DFT results

r²SCAN run on Fe6AlGe (space group P4/mmm) finished: crystal density = 7.45 g/cm³, decomposition energy (negative if stable) = 32 meV/atom, E_coh per atom = 4.53 eV atom⁻¹, DOS at the Fermi level = 0.55 per eV per atom
r²SCAN run on Mg14AlSn (space group P-6m2) finished: magnetic moment = 0.0 μB/atom
the RPA on formation and cohesion (on r²SCAN's orbitals) run on La3YO6 (space group R-3) finished: formation energy from exact exchange plus RPA correlation (EXX+RPA) = -3.67 eV atom⁻¹
HSE06 run on CaAgPO4 (space group Cmcm) finished: computed minimum direct band gap = 4.77 eV
r²SCAN+rVV10 run on AgGa(SeO4)2 (11-2) surface (space group C2/m) finished: surface energy per unit area = 0.7 J/m^2
r²SCAN+U run on Ca(VO)2(PO4)2 (space group Fdd2) finished: bulk modulus B_0 = 124 GPa
derived from G0W0 from r²SCAN run on BaB2Se6 (space group Cmce) finished: computed G0W0 direct quasiparticle gap = 3.06 eV
r²SCAN+rVV10 run on Th2OsSn (space group Fm-3m), (110) surface finished: work function Φ = 2.9 eV
the RPA on formation and cohesion (on r²SCAN's orbitals) run on YTaGe (space group P4/nmm) finished: cohesive energy in the random-phase approximation = 6.08 eV atom⁻¹, formation energy from exact exchange plus RPA correlation (EXX+RPA) = -0.68 eV atom⁻¹
HSE06 run on LiCuTe (space group P4/nmm) finished: computed minimum direct band gap = 2.35 eV
r²SCAN run on La2PtZn (space group P2_1/m) finished: magnetic moment = 0.0 μB/atom
r²SCAN run on B1 CaSe finished: magnetic moment = 0.0 μB/atom
r²SCAN+U run on DyCrO3 (space group Pnma) (remark: 4f moments left out) finished: largest atomic magnetic moment = 2.37 μB, magnetization = 0.00 T, energy gain of the FM state over the most stable alternative spin configuration = -25 meV per magnetic atom [observed: ordered moment = 9.6 μB (orthorhombic perovskite, for Dy, neutron diffraction)]
HSE06 run on Tl2SnF6 (space group P-3m1) finished: computed minimum direct band gap = 5.44 eV
r²SCAN+U run on SrCoF5 (space group P2_1/c) finished: largest atomic magnetic moment = 3.11 μB, magnetization = 0.00 T, energy gain of the FM state over the most stable alternative spin configuration = -30 meV per magnetic atom
GGA-PBEsol run on HfZrC (space group C2/m) finished: crystal density = 9.55 g/cm³, decomposition energy (negative if stable) = 30 meV/atom, DOS at the Fermi level = 0.51 per eV per atom